DFT results

Calculations on an O atom (neighbours Zn at 2.06 Å (which has 4 O), In at 2.09 Å (5 O), In at 2.12 Å (3 O), In at 2.17 Å (5 O); 2.53 Å from the defect) at an O vacancy holding one H (charge -1; as H on metal; the missing O was bonded to 1 In, 1 Ga and 1 Zn; nearest metals Ga at 1.8 Å, Zn at 1.9 Å, In at 2.6 Å, Ga at 2.8 Å and Ga at 3.4 Å) in reduced-density amorphous InGaZnO<sub>4</sub> (ρ = 5.53 g cm⁻³) with r²SCAN (remark: such values missed their lab check; a learned potential made the glass; metals trap two of the electrons, and in HSE06 such forms are almost never as stable as charge +1; the sign means little, as η is near 1) yield a ¹⁷O quadrupolar coupling constant C_Q of 2.02 MHz and an asymmetry parameter of the nuclear quadrupole interaction of 0.99.